Computed values

## reaction RhF6(g) + 2 (CH3)2NNH2(g) → Rh(s) + 2 CH3NCH2(g) + N2(g) + 6 HF(g)
ωB97M(2) with measured sublimation enthalpies results
remark: the same calculation in ωB97M-V missed its lab check
reaction enthalpy at 298 K: -9.61 eV